[optB88-vdW] monoclinic NbSi3C4 [Cm, #8]: calculated VBM–CBM gap = 0.00 eV
[GGA-PBEsol] orthorhombic ordered CaTe0.2Se0.8 [Immm, #71], at p = 1.5 GPa: softest optical mode frequency at q = 0 (negative if unstable) = 65.46 cm⁻¹, orientationally averaged electronic relative permittivity ε_r,∞ = 6.180, direction-averaged n(0) = 2.486
[r2SCAN meta-GGA] tetragonal MgSc2CSn [P4/mmm, #123] (remark: doubtful): phonon-limited basal-plane resistivity at 300 K = 26.98 μΩ-cm, phonon-limited electrical resistivity ρ_c at 300 K = 18.25 μΩ-cm, electron-phonon mass enhancement parameter λ = 0.090, 300 K electron mean free path = 30.32 nm
[GGA-PBEsol] tetragonal YAlO2S [P4mm, #99]: E_f = -2.87 eV per atom
[DFT-LDA] HfRhPtAu [Pmmm]: softest optical mode frequency at q = 0 (negative if unstable) = 108.8 cm⁻¹
[PBE0] tetragonal ordered Mg0.5Cd0.5GeAs2 [I-4, #82]: volume per atom = 24.9 A^3/atom
[SOGGA11] ilmenite-type sodium metaniobate: E_f = -2.33 eV per atom; vs experiment: NaNbO3 (Pbcm): formation enthalpy = -1315.9 kJ/mol (298 K)
[DFT-LDA] tetragonal CaY2Au3 [P4/mmm, #123]: volume per atom = 21.9 A^3/atom
[BEEF-vdW] rhombohedral ordered GaP0.5Sb0.5 [R3m, #160], +2.4% (0001) biaxial strain: E(ε) − E(0) = 10.07 meV per atom, mean biaxial stress (tension positive) = 2.620 GPa
[MACE-MPA-0 (machine-learned potential)] rhombohedral RbMgP3O6 [R3, #146]: incompressibility = 28 GPa
[r2SCAN meta-GGA] cubic ordered Hf0.5Zr0.5Mn2 [F-43m, #216] (remark: doubtful): E_f = -0.03 eV per atom
[TM] hexagonal calcium disilicide [P6/mmm, #191], using the BaSi2 cell parameters (remark: doubtful): average Fermi velocity = 7.592 10⁵ m/s
[mBEEF] cubic Ta2WCo [Fm-3m, #225]: E_f = -0.13 eV per atom
[r2SCAN meta-GGA] tetragonal BaMgAsBr [P4/nmm, #129]: directional harmonic mean hole mass ⟨1/m_h*⟩⁻¹ = 0.987 m₀
[GGA-PBEsol] Zr2Au3Ag [P4mm]: volume per atom = 18.3 A^3/atom
[DFT-LDA] orthorhombic ordered Mg0.4Cd0.4Hg0.2Te [Imm2, #44], -1.6% (100) biaxial strain: calculated minimum direct band gap = 0.813 eV
[PET-OMAD-S (machine-learned potential)] cubic calcium magnesium silicide [F-43m, #216]: softest optical mode frequency at q = 0 (negative if unstable) = 221.9 cm⁻¹
[SCAN0] trigonal KAgTiF6 [P312, #149], using the KAgZrF6 cell parameters: calculated minimum direct band gap = 5.793 eV
[MN12-SX] orthorhombic silicon monotelluride [Cmc21, #36], -3% biaxial strain in (010), no Poisson relaxation: calculated minimum direct band gap = 1.182 eV
[HSE06 hybrid DFT] BaLu2O3 [P-3m1]: electronic density of states near the Fermi level (within about 0.2 eV) = 0.168 states/eV per atom
[GGA-PBEsol] orthorhombic TiWSi2 [Pmn21, #31] (remark: without LO-TO splitting): highest optical phonon frequency at Γ = 428 cm⁻¹
[r2SCAN meta-GGA] tetragonal ordered Ta0.25Nb0.75Pd [I4/mmm, #139]: electronic density of states near the Fermi level (within about 0.4 eV) = 0.719 states/eV per atom, highest Γ-point phonon frequency of the simulation cell = 237.8 cm⁻¹, ΔE_mix vs. P4/mmm NbPd and P4/mmm TaPd = -1.740 meV per atom
[HSE06 hybrid DFT] WC-type zirconium monotelluride: electronic density of states near the Fermi level (within about 0.2 eV) = 0.093 states/eV per atom
[r2SCAN meta-GGA] tetragonal potassium sulfhydrate [I4mm, #107]: volume per atom = 25.2 A^3/atom
[GGA-PBEsol] HfTiSi2O8 [C222], -1.5% uniaxial strain along [010] (remark: without LO-TO splitting): highest optical phonon frequency at Γ = 891 cm⁻¹
[HSE06 hybrid DFT] tetragonal ordered Ba2As0.5P0.5 [P4/mmm, #123]: elastic stiffness constant C33 = 62.74 GPa, elastic stiffness constant C44 = 8.87 GPa, ν_VRH = 0.299, longitudinal sound velocity v_l (polycrystalline) = 3.194 km/s, polycrystalline shear wave velocity = 1.710 km/s, elastic Debye temperature θ_D = 167.9 K
[GLLB-SC] cubic Sr3SbBr3 [Pm-3m, #221]: calculated VBM–CBM gap = 3.38 eV
[mBJ] Be4Te3Se [Amm2]: calculated minimum direct band gap = 2.667 eV
[r2SCAN meta-GGA] trigonal V2TiSiC4 [P3m1, #156], uniaxially strained by +1.5% along [0001]: volume per atom = 11.6 A^3/atom
[optPBE-vdW] tetragonal Ba2O [P4/nmm, #129]: volume per atom = 40.8 A^3/atom
[DFT-LDA] Ba2MgS2Br2 [I4/mmm]: calculated VBM–CBM gap = 2.25 eV
[r2SCAN meta-GGA] rhombohedral Mg2Pd3Sn2 [R3m, #160]: electronic density of states near the Fermi level (within about 0.2 eV) = 0.368 states/eV per atom